{"formula": "a-InGaZnO (In:Ga:Zn = 1:4:1)", "case": "O atom (of those within 4 Å) whose 1s level changes most at an O vacancy (charge 0)", "xc": "r²SCAN with half a core hole", "remark": "such values missed their lab check; a learned potential made the glass; some sites may ionize in a larger cell; some sites include a lasting rearrangement of the glass", "arithmetic mean of the oxygen K-edge onsets of 32 sites (defined at 0.25 Mb, 1 eV spectral broadening, energy axis calibrated with the measured ZnO peak) [eV]": 532.08, "32-site minimum of the O K-shell photoabsorption threshold Eth (0.25 Mb crossing, 1 eV smearing, calibrated to the experimental ZnO peak position) [eV]": 531.16, "highest site-resolved O K-edge NEXAFS onset (32 sites, threshold of 0.25 Mb, spectra broadened by 1 eV and calibrated to the experimental peak of ZnO) [eV]": 533.36, "spread (1 s.d.) of the X-ray absorption onset at the oxygen K edge among 32 sites [eV]": 0.53, "8-site average of the K-shell photoabsorption threshold Eth of O in 3-fold Ga coordination (0.25 Mb crossing, 1 eV smearing, calibrated to the experimental ZnO peak position) [eV]": 532.66, "mean E_onset at the O K edge (8 sites bonded to 1 In + 2 Ga, threshold 0.25 Mb, broadening 1 eV, calibrated to expt. ZnO peak) [eV]": 532.01}
{"formula": "alpha-Al2O3", "sg": "R-3c", "case": "C on O's site next to F on O's site, charge -3, atom: Al with 1 F at 1.89 Å, 2 O at 1.89 to 1.96 Å and 1 C at 2.07 Å, part of the defect", "xc": "r²SCAN ΔSCF", "remark": "such values missed their lab check, which had only other elements", "Al 2p XPS chemical shift relative to the defect-free host [eV]": -2.77, "initial-state contribution to the Al 2p core-level shift relative to the perfect crystal [eV]": -2.07, "final-state contribution to the Al 2p core-level shift relative to the perfect crystal [eV]": -0.70}
{"formula": "Pca2₁ Hf0.5Zr0.5O2 with Y on 6.25% and W on 3.12% of the cation sites", "case": "stress-free, Zr15Hf14Y2WO64 SQS supercell, one configuration", "xc": "r²SCAN", "remark": "not checked against measurements", "Hill bulk modulus, BH [GPa]": 199, "shear modulus (Voigt–Reuss–Hill average) [GPa]": 106}
{"formula": "superlattice of alternating (111) layers of perovskite BaTiO3 and BaSnO3", "case": "3 and 1 cation planes in alternation, σ = 0 cell, space group C2, pc a ≤ b ≤ c, monodomain, clamped, 0 K", "xc": "r²SCAN+rVV10 with PBEsol's Born charges and ε∞", "remark": "this method missed its lab check; a very soft mode makes the permittivity uncertain normal to the layers; functionals disagree on whether it's polar; the cell is polar, so this may be a frozen ferroelectric's response", "mean static relative permittivity": 281, "static permittivity ε⊥ perpendicular to the layers": 116, "static dielectric tensor component εaa": 660, "static dielectric tensor component εbb": 90.0, "static dielectric constant along c": 90.0}